Calculated properties

formula & symmetry & case & method & result \\
\hline
I6Li2Te & - & neutral antisite lithium on the tellurium sublattice in a sheet, 63-atom simulation cell & mBEEF & net magnetic moment of the simulation cell (spin only) 3 Bohr magnetons; highest spin magnetic moment among all atomic sites 0.288 Bohr magnetons \\
CoNi & Pmmn & - & PBEsol+DMFT & highest long-lived on-site d-electron moment in the paramagnetic (PM) phase 1.119 Bohr magnetons; maximum equal-time d-shell moment 1.700 Bohr magnetons \\
tetragonal CrGaNi14 & P4/mmm, tetragonal & neutral antisite gallium on the nickel sublattice (site 3 of 5), 32-atom simulation cell & GGA-PBEsol & DOS within ~0.4 eV of E_F 1.456 states/eV per atom; spin polarization P close to the Fermi level -15.91 %; net magnetic moment of the simulation cell (spin only) 7.741 Bohr magnetons; highest spin magnetic moment among all atomic sites 0.782 Bohr magnetons \\
monoclinic zirconia (110) surface & P2_1/c, monoclinic & 3.6 Å thick layer & HSE06 hybrid DFT & average nearest-neighbor distance ⟨d_NN⟩ 1.978 Å; height difference between the highest and lowest nuclei in the film 2.080 Å; shortest interatomic distance 1.900 Å \\